Calculated properties

* IrCoAl2 (Fm-3m), (110) surface, 8.3 Å film: GGA-PBEsol density of states within about 0.2 eV of the Fermi energy 0.625 states/eV per atom
* WMoC (I-4m2): GGA-PBE density of states within about 0.2 eV of the Fermi energy 0.424 states/eV per atom, isotropic shear modulus μ (Hill approximation) 178.7 GPa, E_VRH 446.2 GPa, elastic stiffness constant C11 657.5 GPa, elastic stiffness constant C12 108.4 GPa, elastic stiffness constant C13 164.5 GPa